First-principles data

hybrid DFT (HSE06) predicts that NbPt6Sn (space group P4/mmm) has a formation enthalpy of -0.65 eV atom⁻¹.